Calculated properties

crystal	space group	method	result
CdMg₂Te₃	Cc, no. 9	perturbation theory (r²SCAN)	electronic permittivity, as AMSET was given it 5.6
Mg₄Sc₅	I4/mmm, no. 139	GGA-PBEsol	volume 23.0 Å³/atom